Simulation summary

Crystal  Space group  Case  Method  Calculated widest DOS gap near the Fermi level EF [eV]  Calculated HOMO-LUMO gap [eV]  experimental value
GaIn2AsSb2  No. 115  -  CAM-B3LYP+SOC  1.879  1.879  -
cubic ZnS  -  -  HSE  3.377  3.377  band gap = 3.7 eV (zincblende, 300 K)
Mg3CdZn2O6  C222  -  r²SCANh  2.923  2.923  -
Ga2PSb  No. 1  neutral hydrogen in an interstitial position (H_{i}), 32-atom cell  HSE  0.904  0.000  -